DFT results

We ran a mean-field microkinetic model on optB88-vdW//rev-vdW-DF2 (worse than guessing on published processes) on thermal ALD of Ir on Ir(111) from Ir(EtCp)(chd), then chd (doses: 10 Pa for 2 s then 100 Pa for 10 s, with 5 s purges, chd: 1,3-cyclohexadiene) (remark: this model missed its lab check; the model has no sink for the precursor's carbon, so any that stays limits growth; no growth of Ir, with solid C favoured; that may be false, as this functional puts deposition too far uphill) and found that its net growth per cycle (GPC) of Ir at 300 °C is 0.00 atoms/nm² and its net growth per cycle (GPC) of Ir at 400 °C is 0.00 atoms/nm².